At the rev-vdW-DF2 level, Pb8SSe7 [Amm2] shows a m_h* (harmonic average over directions) of 0.114 m_e.
At the rev-vdW-DF2 level, a two-dimensional (2D) nanosheet of ordered GeS0.25Se0.25Te0.5 (+3% biaxial strain in its plane) shows a m_h* (harmonic average over directions) of 0.354 m_e, an energy difference ΔE with respect to the unstrained lattice of 12.36 meV per atom and a mean normal membrane stress (tension positive) of 2.865 N/m.